Calculated properties

Formula	Space group	Functional	Remark	Result
BiCl3	Cmcm	r2SCAN+rVV10, averaged at 300 K	-	mean hole mass 1.79 mₑ
BeTe2Zn	Pna21	HSE06	-	calculated least direct gap 2.75 eV; density 5.38 g/cm³
niobium-doped WS2 containing 30 mol% MoS2, with a dopant concentration of 10^19.5 cm⁻³, after growth in 10^−4 bar of hydrogen at 900 °C and anion share 1 followed by annealing at 550 °C	-	HSE06 defect energies with mass action	hydrogen from H2 or its compound with the anion, whichever gives it the lower chemical potential; in holes, at the solubility limit	log10 of the doping limit per cm³ 19.92
Ir2Sb	Fd-3m	PBE	-	formation energy 0.45 eV per atom